- F_O in amorphous In-Ga-Zn-O (In:Ga:Zn = 1:4:1), at an O site originally bonded to Ga at 1.83 Å, Ga at 1.87 Å, Ga at 1.97 Å, Fermi level at the conduction band minimum, against ½F2 and ½O2: HSE06 (relaxed in HSE06) (remark: a learned potential made the glass; not checked against measurements; one site in one model; the ion has left its site, so it's more like an interstitial near a neutral vacancy) formation energy (charge -1) 0.73 eV